DFT results

Formula	Space group	System	Method	Total energy with respect to the R$\bar{3}$-ordered phase [meV atom⁻¹]
InGaO$_3$	#146	R3 ordered phase, 88% dissimilar pairs	PBE	18.50
GaAlO$_3$	#155	R32 ordered phase, 12% dissimilar pairs	PBEsol	6.762